{"compound": "Bi1 O4 Ru1", "space_group": "C2/c", "system": "at 600 K", "method": "DFT (r2SCAN)", "a-axis κph within one 100 nm crystallite [W m⁻¹ K⁻¹]": 2.5, "b-axis lattice thermal conductivity of a single 100 nm grain [W m⁻¹ K⁻¹]": 1.9, "c-axis κph within one 100 nm crystallite [W m⁻¹ K⁻¹]": 2.8}
{"compound": "Mn1 O6 Pd1 Y2", "space_group": "P2₁/c", "system": "at 300 K", "method": "r2SCAN+U", "median mean free path Λ of thermal energy carriers [nm]": 33, "median vg of heat-carrying phonons [km s⁻¹]": 3.2, "τ_median of heat-conducting phonons [ps]": 8.2}
{"compound": "AlVSbO6", "space_group": "P42nm", "method": "r2SCAN+U and HSE06", "static relative permittivity": 20.9}
{"compound": "F6 Ni1 Sn1", "space_group": "R3̄", "system": "at 300 K", "method": "r2SCAN+U", "100 × F_cubic/F_harmonic at classical thermal displacements": 19, "four-phonon percentage of the total scattering rate of heat-carrying phonons": 12, "coherence contribution to lattice thermal conductivity in percent": 4}
{"compound": "Pb2 S4 Si1", "space_group": "P2₁/c", "method": "DFT (r2SCAN)", "frequency of the strongest IR mode [1/cm]": 502, "IR intensity of the most intense mode [km/mol]": 398, "total IR intensity [km/mol]": 3208, "highest polar longitudinal optical phonon frequency [1/cm]": 551}
{"compound": "Cl1 In1 O1", "space_group": "Pmmn", "system": "at 300 K", "method": "r2SCAN+rVV10", "a-axis κph within one 100 nm crystallite [W m⁻¹ K⁻¹]": 7.1, "b-axis lattice thermal conductivity of a single 100 nm grain [W m⁻¹ K⁻¹]": 6.3, "c-axis κph within one 100 nm crystallite [W m⁻¹ K⁻¹]": 0.54}
{"compound": "ZnInGaTe4", "space_group": "I-4", "system": "electrons", "method": "HSE06+SOC", "thermopower at 300 K for a doping level of 1e+18 cm⁻³ [uV/K]": -440, "thermopower at 300 K for a doping level of 1e+19 cm⁻³ [uV/K]": -249, "thermopower at 300 K for a doping level of 1e+20 cm⁻³ [uV/K]": -96, "thermopower at 300 K for a doping level of 1e+21 cm⁻³ [uV/K]": -37}
{"compound": "Nb1 O6 Sn1 Ti1", "space_group": "P3̄1c", "method": "r2SCAN+U", "mean on-site interatomic force constant (IFC) for Ti [N/m]": 268, "mean on-site interatomic force constant (IFC) for Sn [N/m]": 245, "mean on-site interatomic force constant (IFC) for Nb [N/m]": 367, "mean on-site interatomic force constant (IFC) for O [N/m]": 181}
{"compound": "Al3 Sc1", "space_group": "P6₃/mmc", "method": "DFT (r2SCAN)", "plasma frequency along the a axis [eV]": 5.0, "ωp (E ∥ c) [eV]": 5.0}
{"compound": "β-SnB₄O₇", "method": "DFT (r2SCAN)", "stiffness coefficient c11 [GPa]": 298, "stiffness coefficient c12 [GPa]": 69.8, "stiffness coefficient c13 [GPa]": 52.6, "stiffness coefficient c22 [GPa]": 333, "stiffness coefficient c23 [GPa]": 45.1, "stiffness coefficient c33 [GPa]": 354}
{"compound": "Bi1 Ca1 Se4 Y1", "space_group": "P2/m", "method": "r2SCAN+rVV10", "mean on-site interatomic force constant (IFC) for Ca [N/m]": 70, "mean on-site interatomic force constant (IFC) for Y [N/m]": 111, "mean on-site interatomic force constant (IFC) for Bi [N/m]": 103, "mean on-site interatomic force constant (IFC) for Se [N/m]": 85}
{"compound": "Pd1 Tb1 Tl1", "space_group": "P6̄2m", "method": "DFT (r2SCAN)", "plasma frequency along the a axis [eV]": 2.7, "ωp (E ∥ c) [eV]": 4.9}